Computed values

Task: estimate the Boltzmann equation in r2SCAN result for Nb3N2 (Immm) (temperature: 300) (remark: without scattering by electrons; metallic, and in good metals electrons carry most of the heat; the lattice part leaves out scattering by electrons, so may be too high).
Answer: mean lattice thermal conductivity in r2SCAN at 300 K 26.54 W/(m K), lattice thermal conductivity in its worst direction at 300 K by the Boltzmann equation in r2SCAN 19.60 W/(m K) and ratio of the best direction's lattice thermal conductivity to the worst's at 300 K by the Boltzmann equation in r2SCAN 1.68